reaction S2F2(g) + e⁻ → SSF⁺(g) + F⁻(g) + e⁻, parent molecule: disulfur difluoride | r²SCAN-D4//ωB97X-D3(BJ) (remark: not checked against measurements) | thermochemical reaction threshold ΔE(0 K): 9.20 eV
reaction ZnClI(g) + e⁻ → ZnCl⁺(g) + I⁻(g) + e⁻ | ωB97M-V//ωB97X-D3(BJ) (remark: not checked against measurements) | thermochemical reaction threshold ΔE(0 K): 9.14 eV